r2SCAN run on amorphous indium-gallium oxide (3:1 In:Ga), Ga atom (with a share of the trapped electrons; neighbours O at 1.90, 1.91 and 1.98 Å; nearest metal Ga at 2.70 Å; 3.89 Å from the defect) at interstitial H (charge -1; as a hydroxyl; nearest metals In at 2.6 Å, In at 2.6 Å, In at 2.7 Å, In at 2.7 Å and In at 3.1 Å) (remark: not checked against measurements; a learned potential made the glass; metals trap two of the electrons, and in HSE06 such forms are almost never as stable as charge +1; includes a lasting rearrangement of the glass; without the cell's charged background, about 0.2 eV higher per unit of positive charge; with the core hole its sign may differ) finished: initial-state Ga 1s binding-energy shift (relative to its element's mean in the defect-free film) = 0.31 eV, initial-state Ga 1s binding-energy shift (relative to the same atom without the defect) = 0.44 eV
r2SCAN run on amorphous Ga-Zn oxide (Ga:Zn = 2:1), Ga atom (bonded to 4 O; 3.96 Å from the defect) at interstitial H (charge +1; as a hydroxyl; nearest metals Ga at 2.3 Å, Ga at 2.6 Å, Ga at 2.7 Å, Ga at 3.1 Å and Ga at 3.3 Å) (remark: not checked against measurements; a learned potential made the glass; includes a lasting rearrangement of the glass; without the cell's charged background, about 0.2 eV higher per unit of positive charge; with the core hole its sign may differ) finished: initial-state Ga 1s binding-energy shift (relative to its element's mean in the defect-free film) = -0.07 eV, initial-state Ga 1s binding-energy shift (relative to the same atom without the defect) = 0.06 eV
r2SCAN run on amorphous indium-gallium oxide (1:5 In:Ga), Ga atom (bonded to 5 O; 2.76 Å from the defect) (the lower in shift of 2 such) at interstitial H (charge -1; as a hydroxyl; nearest metals Ga at 2.6 Å, Ga at 2.6 Å, Ga at 2.8 Å, Ga at 2.8 Å and In at 3.0 Å) (remark: not checked against measurements; a learned potential made the glass; the structure isn't a minimum in HSE06; metals trap two of the electrons, and in HSE06 such forms are almost never as stable as charge +1; includes a lasting rearrangement of the glass; without the cell's charged background, about 0.2 eV higher per unit of positive charge; with the core hole its sign may differ) finished: initial-state Ga 1s binding-energy shift (relative to its element's mean in the defect-free film) = -0.03 eV, initial-state Ga 1s binding-energy shift (relative to the same atom without the defect) = 0.39 eV
r2SCAN run on amorphous gallium-zinc oxide (5:1 Ga:Zn), Ga atom (bonded to 4 O; 2.86 Å from the defect) at an O vacancy with one H 3.9 Å away (charge +1; as H on metal; the missing O was bonded to 3 Ga; the metals nearest to the vacant site are Ga at 1.8 Å, Ga at 2.1 Å, Ga at 2.4 Å, Ga at 2.9 Å and Ga at 3.2 Å) (remark: not checked against measurements; a learned potential made the glass; without the cell's charged background, about 0.2 eV higher per unit of positive charge; with the core hole its sign may differ) finished: initial-state Ga 1s binding-energy shift (relative to its element's mean in the defect-free film) = 0.52 eV, initial-state Ga 1s binding-energy shift (relative to the same atom without the defect) = 0.34 eV
r2SCAN run on amorphous-phase Ga₂O₃, Ga atom (bonded to 5 O; 3.86 Å from the defect) at an O vacancy holding two H (charge 0; as two H on metals; the missing O was bonded to 3 Ga; nearest metals Ga at 1.8 Å, Ga at 1.9 Å, Ga at 2.0 Å, Ga at 2.8 Å and Ga at 3.2 Å) (remark: not checked against measurements; a learned potential made the glass; with the core hole its sign may differ) finished: initial-state Ga 1s binding-energy shift (relative to its element's mean in the defect-free film) = 0.13 eV, initial-state Ga 1s binding-energy shift (relative to the same atom without the defect) = 0.06 eV
r2SCAN run on amorphous indium-gallium oxide (1:2 In:Ga), Ga atom (bonded to 6 O; 3.99 Å from the defect) at interstitial H (charge -1; as H on metal; nearest metals Ga at 1.5 Å, Ga at 1.9 Å, Ga at 2.8 Å, In at 3.0 Å and Ga at 3.1 Å) (remark: not checked against measurements; a learned potential made the glass; usually not the lowest form at this charge; without the cell's charged background, about 0.2 eV higher per unit of positive charge; with the core hole its sign may differ) finished: initial-state Ga 1s binding-energy shift (relative to its element's mean in the defect-free film) = -0.40 eV, initial-state Ga 1s binding-energy shift (relative to the same atom without the defect) = -0.14 eV
r2SCAN run on amorphous In-Ga-Zn oxide (In:Ga:Zn = 1:3:6), Ga atom (bonded to 4 O; 3.68 Å from the defect) at an O vacancy (charge 0; the missing O was bonded to 2 Ga and 1 Zn; nearest metals Ga at 1.0 Å, Ga at 2.0 Å, Zn at 2.4 Å, Zn at 3.1 Å and Zn at 3.6 Å) (remark: not checked against measurements; a learned potential made the glass; with the core hole its sign may differ) finished: initial-state Ga 1s binding-energy shift (relative to its element's mean in the defect-free film) = -0.05 eV, initial-state Ga 1s binding-energy shift (relative to the same atom without the defect) = -0.06 eV
r2SCAN run on amorphous In-Ga oxide (In:Ga = 2:1), Ga atom (bonded to 5 O; 2.43 Å from the defect) at interstitial H (charge +1; as a hydroxyl; nearest metals Ga at 2.4 Å, Ga at 2.4 Å, Ga at 2.4 Å, In at 2.8 Å and In at 2.9 Å) (remark: not checked against measurements; a learned potential made the glass; without the cell's charged background, about 0.2 eV higher per unit of positive charge; with the core hole its sign may differ) finished: initial-state Ga 1s binding-energy shift (relative to its element's mean in the defect-free film) = 0.28 eV, initial-state Ga 1s binding-energy shift (relative to the same atom without the defect) = 0.34 eV
r2SCAN run on amorphous indium gallium zinc oxide with an atomic ratio of In:Ga:Zn = 1:4:1, Ga atom (bonded to 4 O and 1 H; to 4 O without the defect; 1.75 Å from the defect) at interstitial H (charge -1; as H on metal; nearest metals Ga at 1.7 Å, Ga at 1.8 Å, Ga at 2.7 Å, Ga at 2.9 Å and Zn at 3.2 Å) (remark: not checked against measurements; a learned potential made the glass; usually not the lowest form at this charge; without the cell's charged background, about 0.2 eV higher per unit of positive charge; with the core hole its sign may differ) finished: initial-state Ga 1s binding-energy shift (relative to its element's mean in the defect-free film) = -0.27 eV, initial-state Ga 1s binding-energy shift (relative to the same atom without the defect) = -0.30 eV
r2SCAN run on a-InGaZnO₄ at a low density of 5.53 g/cm³, Ga atom (bonded to 4 O; 3.93 Å from the defect) at an O vacancy with one H 2.7 Å away (charge -1; as H on metal; the missing O was bonded to 2 In and 1 Zn; the metals nearest to the vacant site are Zn at 1.7 Å, In at 1.7 Å, In at 2.3 Å, Zn at 3.2 Å and In at 3.3 Å) (remark: not checked against measurements; a learned potential made the glass; metals trap two of the electrons, and in HSE06 such forms are almost never as stable as charge +1; without the cell's charged background, about 0.2 eV higher per unit of positive charge; with the core hole its sign may differ) finished: initial-state Ga 1s binding-energy shift (relative to its element's mean in the defect-free film) = 0.16 eV, initial-state Ga 1s binding-energy shift (relative to the same atom without the defect) = -0.18 eV
r2SCAN run on amorphous gallium-zinc oxide (1:1 Ga:Zn), Ga atom (bonded to 5 O; to 4 O without the defect; 3.43 Å from the defect) at interstitial H (charge -1; as a hydroxyl; nearest metals Zn at 2.4 Å, Zn at 2.5 Å, Ga at 2.6 Å, Zn at 2.7 Å and Ga at 2.9 Å) (remark: not checked against measurements; a learned potential made the glass; metals trap two of the electrons; without the cell's charged background, about 0.2 eV higher per unit of positive charge; with the core hole its sign may differ) finished: initial-state Ga 1s binding-energy shift (relative to its element's mean in the defect-free film) = -0.02 eV, initial-state Ga 1s binding-energy shift (relative to the same atom without the defect) = -0.13 eV
r2SCAN run on amorphous indium-gallium oxide (1:1 In:Ga), Ga atom (with a share of the trapped electrons; neighbours O at 1.90, 1.90, 1.93 and 1.95 Å; nearest metal In at 2.96 Å; 1.85 Å from the defect) at an O vacancy (charge 0; the missing O was bonded to 3 In and 1 Ga; nearest metals In at 1.7 Å, Ga at 1.8 Å, In at 2.2 Å, In at 2.6 Å and Ga at 3.0 Å) (remark: not checked against measurements; a learned potential made the glass; with the core hole its sign may differ) finished: initial-state Ga 1s binding-energy shift (relative to its element's mean in the defect-free film) = 0.07 eV, initial-state Ga 1s binding-energy shift (relative to the same atom without the defect) = 0.30 eV
r2SCAN run on amorphous gallium-zinc oxide (1:2 Ga:Zn), Ga atom (bonded to 4 O; 3.12 Å from the defect) at interstitial H (charge -1; as H on metal; nearest metals Ga at 1.5 Å, Ga at 2.6 Å, Zn at 2.9 Å, Zn at 3.0 Å and Ga at 3.1 Å) (remark: not checked against measurements; a learned potential made the glass; usually not the lowest form at this charge; includes a lasting rearrangement of the glass; without the cell's charged background, about 0.2 eV higher per unit of positive charge; with the core hole its sign may differ) finished: initial-state Ga 1s binding-energy shift (relative to its element's mean in the defect-free film) = -0.07 eV, initial-state Ga 1s binding-energy shift (relative to the same atom without the defect) = -0.02 eV
r2SCAN run on amorphous In-Ga-Zn oxide (In:Ga:Zn = 3:1:1), Ga atom (with a share of the trapped electrons; neighbours O at 1.84, 1.87 and 1.87 Å; nearest metal In at 2.60 Å; 3.5 Å from the defect) at an O vacancy holding one H (charge -1; as H on metal; the missing O was bonded to 4 In; nearest metals In at 2.2 Å, In at 2.3 Å, In at 2.5 Å, In at 2.6 Å and Ga at 3.5 Å) (remark: not checked against measurements; a learned potential made the glass; it may ionize in a larger cell; metals trap two of the electrons, and in HSE06 such forms are almost never as stable as charge +1; without the cell's charged background, about 0.2 eV higher per unit of positive charge; with the core hole its sign may differ) finished: initial-state Ga 1s binding-energy shift (relative to its element's mean in the defect-free film) = 0.18 eV, initial-state Ga 1s binding-energy shift (relative to the same atom without the defect) = 0.07 eV
r2SCAN run on amorphous indium gallium zinc oxide with an atomic ratio of In:Ga:Zn = 1:3:2, Ga atom (bonded to 4 O; 2.43 Å from the defect) at an O vacancy holding two H (charge +2; as one H on metal and a hydroxyl; the missing O was bonded to 1 Ga and 3 Zn; nearest metals Zn at 1.8 Å, Zn at 1.9 Å, Ga at 2.2 Å, Zn at 2.9 Å and Ga at 3.3 Å) (remark: not checked against measurements; a learned potential made the glass; without the cell's charged background, about 0.2 eV higher per unit of positive charge; with the core hole its sign may differ) finished: initial-state Ga 1s binding-energy shift (relative to its element's mean in the defect-free film) = 0.01 eV, initial-state Ga 1s binding-energy shift (relative to the same atom without the defect) = 0.03 eV
r2SCAN run on amorphous In-Ga-Zn oxide (In:Ga:Zn = 1:2:1), Ga atom (bonded to 5 O; to 4 O without the defect; 2.84 Å from the defect) at interstitial H (charge -1; as a hydroxyl; nearest metals In at 2.6 Å, In at 2.6 Å, Ga at 2.7 Å, Ga at 2.8 Å and Ga at 3.0 Å) (remark: not checked against measurements; a learned potential made the glass; metals trap two of the electrons, and in HSE06 such forms are almost never as stable as charge +1; includes a lasting rearrangement of the glass; without the cell's charged background, about 0.2 eV higher per unit of positive charge; with the core hole its sign may differ) finished: initial-state Ga 1s binding-energy shift (relative to its element's mean in the defect-free film) = 0.06 eV, initial-state Ga 1s binding-energy shift (relative to the same atom without the defect) = 0.11 eV
r2SCAN run on amorphous indium gallium zinc oxide with an atomic ratio of In:Ga:Zn = 2:3:1, Ga atom (bonded to 4 O; 2.73 Å from the defect) at interstitial H (charge -1; as H on metal; nearest metals Ga at 1.6 Å, Ga at 2.3 Å, Ga at 2.5 Å, Ga at 2.7 Å and Ga at 3.0 Å) (remark: not checked against measurements; a learned potential made the glass; usually not the lowest form at this charge; without the cell's charged background, about 0.2 eV higher per unit of positive charge; with the core hole its sign may differ) finished: initial-state Ga 1s binding-energy shift (relative to its element's mean in the defect-free film) = 0.05 eV, initial-state Ga 1s binding-energy shift (relative to the same atom without the defect) = 0.06 eV
r2SCAN run on amorphous indium gallium zinc oxide with an atomic ratio of In:Ga:Zn = 3:1:2, Ga atom (neighbours O at 1.87, 1.92, 1.96 and 2.02 Å; H at 1.73 Å; nearest metal In at 3.03 Å; 1.73 Å from the defect) at interstitial H (charge -1; as H on metal; nearest metals Ga at 1.7 Å, In at 1.9 Å, In at 2.3 Å, Zn at 3.2 Å and Ga at 3.5 Å) (remark: not checked against measurements; a learned potential made the glass; usually not the lowest form at this charge; without the cell's charged background, about 0.2 eV higher per unit of positive charge; with the core hole its sign may differ) finished: initial-state Ga 1s binding-energy shift (relative to its element's mean in the defect-free film) = 0.28 eV, initial-state Ga 1s binding-energy shift (relative to the same atom without the defect) = 0.00 eV
r2SCAN run on amorphous Ga-Zn oxide (Ga:Zn = 1:5), Ga atom (bonded to 4 O; 3.96 Å from the defect) at interstitial H (charge -1; as a hydroxyl; nearest metals Zn at 2.5 Å, Zn at 2.5 Å, Zn at 3.3 Å, Zn at 3.4 Å and Zn at 3.6 Å) (remark: not checked against measurements; a learned potential made the glass; it may ionize in a larger cell; metals trap two of the electrons, and in HSE06 such forms are almost never as stable as charge +1; without the cell's charged background, about 0.2 eV higher per unit of positive charge; with the core hole its sign may differ) finished: initial-state Ga 1s binding-energy shift (relative to its element's mean in the defect-free film) = 0.02 eV, initial-state Ga 1s binding-energy shift (relative to the same atom without the defect) = 0.00 eV